| Crystal | Space group | Case | Theory | Remark | Result |
|---|---|---|---|---|---|
| OH-terminated amorphous SiO$_2$ (4.1 OH nm⁻²) | - | reaction O-H* + HfCl4 → O-HfCl3* + HCl at a full inhibitor layer of methanesulfonic acid (bound by MeSO3H + OH* → CH3SO3* + H2O; 3.4 per nm²), less one molecule per cell,, at a gas pressure of 10 Pa, in a 1.45 nm² simulation cell | transition-state theory on HSE06-D3(BJ)//r2SCAN+rVV10 | not checked against measurements; one patch of a glass that a learned potential made; the slab has a lower form; with estimated vibrations | log10 of the site-normalized net reaction rate in s⁻¹ at 150 °C, with competing channels neglected 2.7; log10 of the site-normalized net reaction rate in s⁻¹ at 250 °C, with competing channels neglected 3.0; log10 of the site-normalized net reaction rate in s⁻¹ at 350 °C, with competing channels neglected 2.4 |
| a single Cu adatom at an A step (with a square microfacet), with W in every second site of its edge, of Cu(111) | - | - | RPBE | the same calculation in r2SCAN+rVV10 missed its lab check on metal adatoms; the slab's magnetism may be an artefact; the added element's arrangement is assumed | adsorption energy of the adatom attached to the step from the lower terrace, free-atom reference (negative = bound) -3.110 eV |
| gas-phase dissociative electron attachment e⁻ + NEtMe → NEt⁻ + CH3 | - | parent molecule: ethylmethylaminyl radical | B2GP-PLYP-D3(BJ)//ωB97X-D3(BJ) | not checked against measurements | thermodynamic energy threshold E$_{thr}$ at 0 K 2.84 eV |
| low-density a-InGaZnO$_4$ (ρ = 4.75 g/cm³) | - | Ga atom (bonded to 4 O; 3.26 Å from the defect) at interstitial H (charge -1; as a hydroxyl; nearest metals In at 2.5 Å, Zn at 2.5 Å, In at 2.8 Å, Ga at 2.9 Å and In at 3.0 Å) | LAK on r2SCAN geometries | such values missed their lab check; a learned potential made the glass; metals trap two of the electrons, and in HSE06 such forms are almost never as stable as charge +1 | C_Q (e²qQ/h) of ⁷¹Ga 11.3 MHz |
| gas-phase dissociative ionization e⁻ + MoCl3(NEt2) → MoCl2(NEt2) + Cl⁺ + 2 e⁻ | - | - | B2GP-PLYP-D3(BJ)//ωB97X-D3(BJ) | not checked against measurements | thermodynamic energy threshold E$_{thr}$ at 0 K 16.42 eV |
| a (110) superlattice of perovskite SrTiO3 and SrZrO3 | - | 1 and 1 cation planes in turn, stress-free, space group P21, pseudocubic axes a ≤ b, single domain at 0 K and fixed strain | DFT (LDA) | the same calculation in r2SCAN+rVV10 missed its lab check; the cell is polar, so this may be a frozen ferroelectric's response; omits the quantum motion that keeps real SrTiO3 non-polar | directionally averaged static relative permittivity ε$_r$ 41.5; static dielectric constant perpendicular to the layers 55.2; ε$_s$ along a 51.5; static κ along the b axis 46.7; total (ionic + electronic) dielectric constant in the c direction 26.2 |
| WF$_6$ adsorbate on the (110) face of fluorinated rutile SnO$_2$, 4.7 terminal F/nm² and 4.7 bridging F/nm² | - | non-dissociative adsorption, θ = 0.78 nm⁻² | r2SCAN+rVV10 | - | Q$_{Bader}$(adsorbate), net 0.00 e; adsorption-induced change in vacuum level, ΔE$_{vac}$ -0.16 eV |
| tetragonal Al$_3$Ru$_2$ | I4/mmm | after r2SCAN structural relaxation | PBEsol + Boltzmann transport with a constant mean free path | the same calculation in r2SCAN missed its lab check; so anisotropic that a polycrystal's value can lie far from the mean | apparent Hall density at T = 295 K based on the magnitude of the average R$_H$ 1.93 ×10²² cm⁻³; Hall mobility per nanometre of carrier mean free path (T = 295 K) 1.93 cm2/V·s |
| gaseous InBr3(thf) | - | name: tribromo(tetrahydrofuran)indium | ωB97M-V//ωB97X-D3(BJ) | - | Br 4p contribution to the orbital from which the electron is removed in vertical ionisation 99 %; hole-orbital RMS radius (vertical ionisation) 1.9 Å |
| 5-layer stack of WSe2 in AbA CaC AbA BaB AcA stacking | - | registry given bottom first, anions in caps | r2SCAN+rVV10 | not checked against measurements | interlayer binding energy E$_b$ per interface 22.04 meV/Å^2; Δφ (electrostatic potential in vacuum, above minus below) -48.6 mV; vertical electric polarisation P_2D (upwards taken as positive) -0.430 pC/m |
| polar Pca2₁ phase of ZrO$_2$ with 6.25 cat.% Ce | - | (111) film, -2% biaxial strain, one Zr$_{30}$Ce$_2$O$_{64}$ SQS, lowest-barrier unconstrained switching path found, 32 f.u. | r2SCAN+rVV10 | not checked against measurements | ferroelectric switching barrier 16.8 meV per formula unit |
| Sm-doped tetragonal (P42/nmc) Hf$_{0.5}$Zr$_{0.5}$O$_2$ with Sm on 18.8% of cation sites and compensating vacancies on 4.69% of O sites | - | relaxed lattice parameters and positions (zero stress), one Hf$_{13}$Zr$_{13}$Sm$_6$O$_{61}$ SQS, no configurational averaging | r2SCAN+rVV10 | the tetragonal cell is distorted, and is tetragonal only on average; nearer to cubic than to tetragonal | effective coordination number of oxygen 3.4; average length of bonds to O 2.169 Å |
| Ag diffusion along the Σ9 (221)[1$\bar{1}$0] STGB in fcc Au | - | - | DFT-PBEsol | the same calculation in r2SCAN missed its lab check; may depend on the cell's width | E$_m$(Ag_i) along [1$\bar{1}$0], interstitial or interstitialcy 0.52 eV |
| cubic Ir | Fm$\bar{3}$m | chromium at a substitutional site ($\mathrm{Cr_{Ir}}$) | RPBE | it's magnetic in only some functionals | m$_{loc}$(Cr defect), sign relative to the total moment of the cell 1.51 Bohr magnetons |
| the gas-phase ion-pair formation e⁻ + CFClBrI → CFClBr⁺ + I⁻ + e⁻ | - | - | ωB97M-V//ωB97X-D3(BJ) | not checked against measurements | thermodynamic energy threshold E$_{thr}$ at 0 K 6.90 eV |
| the reaction Ti(CH3)Cl3* + SiI3* → Ti(CH3)Cl2* + SiClI3* on Si-terminated C54-TiSi2(111) | - | - | r2SCAN+rVV10//rev-vdW-DF2 | this method puts whole depositions too far uphill; a pose that displaces a surface atom is lower | ΔE$_{rxn}$ (species adsorbed separately) 1.17 eV |